Calculated properties

## free-standing (101) slab of tetragonal (P42/nmc) HfO2 with 3 cation layers, indexed on a 3.6 × 3.6 × 5.2 Å cell, bare
HSE06 on r2SCAN+rVV10 geometries results
remark: this method missed its lab check; the k-mesh can miss a band edge
IP (bulk VBM, average of both sides): 8.37 eV

## free-standing (100) slab of polar orthorhombic (Pca21) ZrO2 with 4 cation layers, polar axis c, bare
r2SCAN+rVV10 results
remark: not checked against measurements; it may have no barrier to the lower form; only metastable; the k-mesh can miss a band edge
ionisation energy on the higher-vacuum-level side: 7.40 eV
ionization potential (IP) at the face with the lower vacuum level: 7.06 eV
electron affinity of the surface with the higher vacuum level: 3.90 eV
depth of the conduction band minimum below the lower of the two surface vacuum levels: 3.56 eV
calculated energy band gap (counting any surface states): 3.50 eV

## cubic ZnO (100) slab model (rock salt, Fm-3m, 4 cation layers, no substrate), bare
HSE06 on r2SCAN+rVV10 geometries results
remark: not checked against measurements; the k-mesh can miss a band edge
E_vac − E_VBM averaged over both surfaces: 5.86 eV
depth of the conduction band minimum below the vacuum level, averaged over both faces: 3.41 eV
calculated energy band gap (counting any surface states): 2.44 eV

## isolated TiO2(112) slab of 6 cation layers cleaved from bulk anatase (I41/amd), with 1 HCl taken up on each face per 29 Å² cell
HSE06 on r2SCAN+rVV10 geometries results
remark: this method missed its lab check; sensitive to the arrangement of H; the k-mesh can miss a band edge
IP (bulk VBM, average of both sides): 9.52 eV

## a free-standing (111) film of 5 cation layers cut from polar orthorhombic (Pca21) Hf0.5Zr0.5O2, polar axis c, Hf and Zr in alternate planes, with 1 × (O replaced by 2 F) on each face per 45 Å² cell
r2SCAN+rVV10 results
remark: not checked against measurements; the k-mesh can miss a band edge
IE (positive polar face): 6.63 eV
IP on the negative side of the polarization: 8.11 eV
E_vac − E_CBM at the positive polar face: 3.30 eV
P− surface electron affinity: 4.78 eV
calculated energy band gap (counting any surface states): 3.33 eV

## a free-standing (110) film of 8 cation layers cut from zinc blende (F-43m) GaN, indexed on a 4.5 × 4.5 × 4.5 Å cell, bare
HSE06 on r2SCAN+rVV10 geometries results
remark: this method missed its lab check; the k-mesh can miss a band edge
IP (bulk VBM, average of both sides): 6.57 eV

## free-standing (100) slab of polar orthorhombic (Pca21) Hf0.5Zr0.5O2 with 6 cation layers, polar axis c, Hf and Zr in alternate planes, 1×2 cell, bare, doped with 2 Gd for Hf and 1 O vacancy per 51 Å² cell, dopants in the second cation layer at the face with the lower vacuum level before doping
one-shot HSE06 on r2SCAN+rVV10 orbitals and geometries results
remark: not checked against measurements; the doped film is only metastable; the k-mesh can miss a band edge; 4f levels left out
ionisation energy (face with the higher vacuum level before doping): 8.36 eV
ionisation energy (face with the lower vacuum level before doping): 7.77 eV
electron affinity (face with the higher vacuum level before doping): 3.46 eV
electron affinity (face with the lower vacuum level before doping): 2.88 eV
calculated energy band gap (counting any surface states): 4.89 eV

## (10-10)-cut slab of B4 (wurtzite, P63mc) AlN with 6 cationic layers and vacuum on both sides, bare
HSE06 on r2SCAN+rVV10 geometries results
remark: this method missed its lab check; the k-mesh can miss a band edge
IP (bulk VBM, average of both sides): 6.67 eV

## a free-standing (-111) film of 6 cation layers cut from monoclinic (P21/c) Hf0.5Zr0.5O2, Hf and Zr in alternate planes, bare, doped with 1 Ti for Hf per 44 Å² cell, dopants in the outermost cation layer
r2SCAN+rVV10 results
remark: not checked against measurements; the k-mesh can miss a band edge
IE (dopant-side face): 7.00 eV
ionisation potential of the surface furthest from the dopants: 6.84 eV
electron affinity (E_vac − EC), near-dopant face: 3.52 eV
EA (far face): 3.36 eV
calculated energy band gap (counting any surface states): 3.48 eV

## freestanding HfO2 membrane with (001) faces and 6 cation layers, derived from the monoclinic P21/c polymorph, 2×1 cell, bare, doped with 1 La for Hf and 1 interstitial H per 53 Å² cell, dopants in the middle layers
r2SCAN+rVV10 results
remark: not checked against measurements; the k-mesh can miss a band edge
ionisation energy on the higher-vacuum-level side: 7.42 eV
ionization potential (IP) at the face with the lower vacuum level: 7.19 eV
electron affinity of the surface with the higher vacuum level: 3.36 eV
depth of the conduction band minimum below the lower of the two surface vacuum levels: 3.14 eV
calculated energy band gap (counting any surface states): 4.06 eV

## a free-standing (101) film of 6 cation layers cut from rutile (P42/mnm) GeO2, 2×1 cell, with 5 H2O taken up on each face per 46 Å² cell
one-shot HSE06 on r2SCAN+rVV10 orbitals and geometries results
remark: this method missed its lab check; some molecules are loosely bound and turn easily; sensitive to the arrangement of H; the k-mesh can miss a band edge
IP (bulk VBM, average of both sides): 7.84 eV